Task: estimate the r2SCAN meta-GGA result for the Ga2 In1 Sc2(201) surface in P4/mbm.
Answer: WF 4.18 eV

Task: estimate the HSE06 hybrid DFT result for CaZn(SO4)2 in P-4n2.
Answer: net magnetization 0.00 μB per atom

Q: What does r2SCAN meta-GGA give for Al1 Fe2 V1 in I4/mmm?
A: The formation enthalpy is -0.24 eV per atom.

Q: What does r2SCAN meta-GGA give for B1 W1 Zn1 in Cmcm?
A: The net magnetization is 0.00 μB per atom.

Task: estimate the r2SCAN+rVV10, against HSE06's band edges result for H in an interstitial position (Hᵢ) in Be3 Cd1 Te4 in I4̄2m.
Answer: donor ionization energy ΔED from the conduction band edge 2.03 eV, acceptor CTL w.r.t. VBM 0.71 eV, min(ET − EV, EC − ET) for the deepest defect level 0.71 eV and H⁺ interstitial formation energy at the valence band edge 1.41 eV

Task: estimate the r2SCAN meta-GGA result for NiPd2Te2 in C2.
Answer: theoretical density 8.66 g/cm^3, formation energy ΔEcp relative to the most competing phases 24 meV/atom, atomisation energy per atom 3.77 eV per atom and density of states at the Fermi energy 0.37 per eV per atom

Task: estimate the a learned potential, on a structure that the potential relaxed and DFT didn't result for Hf6Si2B9 in P-62m.
Answer: mean atomic volume of the structure optimised with a machine-learned potential and not with DFT 11.28 Å³ per atom, MLFF formation energy E_form of the MLFF-optimised structure without DFT re-optimisation -0.909 eV per atom and MLIP energy above competing phases (MLIP-relaxed structure, no DFT relaxation) 97 meV/atom

Task: estimate the r2SCAN+rVV10 result for Cs6 F8 Te1 Zr1 in Fm3̄m.
Answer: formation enthalpy -3.06 eV per atom

Q: What does r2SCAN+rVV10 give for Ac1 Cl1 S1 in F4̄3m?
A: The theoretical density is 5.64 g/cm^3, the formation energy ΔEcp relative to the most competing phases is 23 meV/atom and the atomisation energy per atom is 5.46 eV per atom.

Q: What does HSE06+D3 give for As4 Cd1 Ga2 Sn1 in I4̄2m?
A: The atomic volume is 24.5 Å³ per atom.

Task: estimate the r2SCAN+rVV10 result for the (210) surface of RbBaBiTeO6 in F-43m.
Answer: specific surface energy 1.04 J/m^2

Q: What does r2SCAN+rVV10 give for silicon ditelluride in I4̄3m (nonmagnetic calculation)?
A: The atomic volume is 41.7 Å³ per atom.